DFT results

crystal; space group; case; method; remark; result
a-InGaZnO4 at a low density of 4.75 g/cm³; -; "In atom (neighbours O at 2.06, 2.09, 2.09, 2.14 and 2.29 Å; nearest metal Ga at 2.94 Å; 2.35 Å from the defect) at an O vacancy (charge +2; the missing O was bonded to 3 In; nearest metals In at 2.3 Å, In at 2.5 Å, In at 2.7 Å, Ga at 3.2 Å and Ga at 3.6 Å)"; r2SCAN; "such values missed their lab check, which had only other elements; a learned potential made the glass"; "quadrupole coupling C_Q of ¹¹⁵In 174 MHz; field-gradient asymmetry η 0.82"
the reaction Mo(NH3)F6* → Mo(NH2)F6* + H* on Mo/N-terminated β-Mo2N(001); -; -; rev-vdW-DF2; the barrier may be too low, as DFT didn't follow the whole path; "N-H distance in the transition state (breaking bond) 1.49 Å; magnitude of the transition state's imaginary frequency (rigid slab) 696 cm-1; net Bader charge on the adsorbate in the transition state -1.35 e; zero-point correction to the forward barrier -0.13 eV"
magnesium- and titanium-codoped wurtzite GaN, with 8.33% and 8.33% of cation sites occupied, respectively; -; (0001) film at +2% biaxial strain, one quasi-random Ga40Mg4Ti4N48 cell, single domain; LDA; the same calculation in r2SCAN+rVV10 missed its lab check; piezoelectric constant d33,f of a clamped film (along its normal) 4.71 pm/V
clean (110) facet of W; -; "reaction MoCl5 → MoCl4* + Cl* at a full inhibitor layer of 1,2,4-triazole (bound by triazole → C2H3N3*; 2.7 per nm²), less one molecule per cell,, 1.48 nm² cell, gas at 10 Pa"; transition-state theory on optB88-vdW//r²SCAN+rVV10; "not checked against measurements; with estimated vibrations"; "Arrhenius activation energy of the reaction from the adsorbed state (400 °C) 0.24 eV; log10 of the rate constant of the reaction from the adsorbed state in s⁻¹ (400 °C) 11.4; log10 of the reverse rate constant in s⁻¹ (400 °C) 11.9; log10 of the forward rate per site in s⁻¹, ignoring the reverse reaction (400 °C) 4.1"
Ti(NH)I3(ads) on TiN(100) with N/Ti termination; -; -; rev-vdW-DF2; -; N-H bond length within the adsorbate 1.02 Å
Ta; No. 229; [001](100) slip; LDA on r²SCAN geometries; not checked against measurements; unstable stacking fault energy (relaxed only along the normal) 2500 mJ/m²
bare m-HfO2(001) surface; -; "surface Hf atom (bonded to 5 O, and to O of the adsorbate; 0.9 Å below the adsorbate-free surface's top heavy atom) beside intact adsorbed EtOH, coverage 0.95 per nm²"; r²SCAN ΔSCF on r²SCAN+rVV10 geometries; "its lab check passed, but had no case like this; the surface is metastable, as it has a lower form; at best metastable, as a reacted form is lower; less sure for a transition metal in a compound"; "core-level Hf 4f7/2 binding-energy shift (relative to the substrate's own line) 0.11 eV; initial-state part of the Hf 4f7/2 shift (relative to the substrate's own line) -0.06 eV; final-state (screening) part of the Hf 4f7/2 shift (relative to the substrate's own line) 0.17 eV"
gas-phase dissociative electron attachment e⁻ + InEtCl → InEt⁻ + Cl; -; -; PBE0-D3(BJ)//ωB97X-D3(BJ); not checked against measurements; thermochemical threshold energy at 0 K 2.69 eV
removal of PF3 from gaseous Mo(CO)(PF3) to leave Mo(CO); -; -; CCSD(T)//ωB97X-D3(BJ); "not checked against measurements; some of this molecule's thresholds have a large triples correction; a ground state's spin is unsure"; bond dissociation energy at 0 K 1.60 eV
the gas-phase dissociative ionization e⁻ + AlMe3(C2H4) → AlMe3⁺ + C2H4 + 2 e⁻; -; -; ωB97M-V//ωB97X-D3(BJ); not checked against measurements; thermochemical threshold energy at 0 K 9.20 eV
amorphous SiO2 with 4.1 OH per nm²; -; reaction O-H* + Mo(NtBu)2(NMe2)2 → O-Mo(NtBu)(NHtBu)(NMe2)2* (Mo(NtBu)2(NMe2)2 = bis(tert-butylimido)bis(dimethylamido)molybdenum), 1.45 nm² cell; optB88-vdW//r²SCAN+rVV10; "r2SCAN+rVV10 missed its lab check on barriers; a lower path may exist; one patch of a glass that a learned potential made; the reference surface relaxed to a lower form; the slab has a lower form"; transition-state energy (relative to the separated reactants) -1.59 eV
the gas-phase dissociation AlCl2(NC4H8)⁻ → AlCl2 + NC4H8⁻; -; ligand: pyrrolidino; ωB97M-V//ωB97X-D3(BJ); not checked against measurements; dissociation energy at 0 K 4.11 eV
single Ag adatom on suspended single-layer 1H-MoS2 containing one S vacancy in its upper face, at 4% biaxial tension; -; -; rev-vdW-DF2 on r²SCAN+rVV10 geometries; "not checked against measurements; from below, a trap on the path costs more to leave"; "barrier to pass through the sheet from where it lands (from above) 4.10 eV; barrier to pass through the sheet from where it lands (from below) 2.58 eV"
a-InGaZnO (In:Ga:Zn = 1:1:4) with one O atom replaced by N; -; at an O site originally bonded to Ga at 1.83 Å, Zn at 1.98 Å, In at 2.05 Å, Fermi level at the conduction band minimum, against ½N2 and ½O2; HSE06 (relaxed in HSE06); "a learned potential made the glass; not checked against measurements, and a related check on crystals missed; one site in one model"; "formation energy (charge +1) 5.39 eV; formation energy (charge 0) 4.78 eV; formation energy (charge -1) 4.30 eV"
Cl at the Σ3 (111)[1-10] symmetric tilt grain boundary in fcc Rh; -; one solute atom per 0.75 nm²; r2SCAN; "only its sign was checked against measurements; the host has moments that may be an artifact"; "Rice-Wang change in the work of separation per solute atom (negative if embrittling) (solute at its most stable site on either fracture surface) -4.87 eV; change in the work of separation per area (solute at its most stable site on either fracture surface) -1.04 J/m²"
cherepanovite (RhAs); -; r2SCAN structure, axes b < a < c; r²SCAN+SOC + Boltzmann transport with a constant mean free path; "the same calculation in r2SCAN missed its lab check; the mean Hall coefficient's sign depends on the scattering that is assumed"; "ordinary weak-field Hall coefficient at 295 K (negative if electron-like) (field along a) 0.336 ×10⁻¹⁰ m³/C; ordinary weak-field Hall coefficient at 295 K (negative if electron-like) (field along b) -2.32 ×10⁻¹⁰ m³/C; ordinary weak-field Hall coefficient at 295 K (negative if electron-like) (field along c) -3.13 ×10⁻¹⁰ m³/C; ordinary weak-field Hall coefficient at 295 K (negative if electron-like) (averaged over directions) -1.70 ×10⁻¹⁰ m³/C"